a freestanding (111)-oriented Hf0.5Zr0.5O2 thin film 3 cation layers thick, cut from the ferroelectric orthorhombic Pca2_1 phase (polar along c, Hf and Zr ordered in alternate layers, positive face with 4 adsorbed H2O minus 1 H⁺, negative face with 4 adsorbed H2O plus 1 H⁺, all per 45 Å²) was studied in HSE06 on r2SCAN+rVV10 geometries (remark: not checked against measurements), where its E_form from bulk monoclinic P21/c and free molecular H2O at 0 K equals -31.2 meV per cation.
Within one-shot HSE06 on r2SCAN+rVV10 orbitals and geometries, a freestanding ZrO2 membrane with (101) faces and 8 cation layers, derived from the monoclinic P21/c polymorph (H2O adsorbed on both faces, 2 per 42 Å² on each) (remark: not checked against measurements) is found to have an E_form from bulk monoclinic P21/c and free molecular H2O at 0 K of 96.1 meV per cation.